First-principles data

formula	space group	system	functional	result
rhombohedral AlIr	R-3m	neutral Al-site vacancy (V_Al), 32-atom cell	r2SCAN	density of states within about 0.4 eV of the Fermi energy 0.489 states/eV per atom
orthorhombic NbO4V	Pmma	-	LDA	density of states within about 0.4 eV of the Fermi energy 0.408 states/eV per atom; spin polarization near EF 49.89 %; largest single-site spin moment (m_max) 1.404 Bohr magnetons
tetragonal NiPtSi2	P4mm	-	r2SCAN	density of states within about 0.4 eV of the Fermi energy 0.261 states/eV per atom
hexagonal NW	P63mc	Ga on the W site (Ga_W), 1 in 18	r2SCAN	density of states within about 0.4 eV of the Fermi energy 0.546 states/eV per atom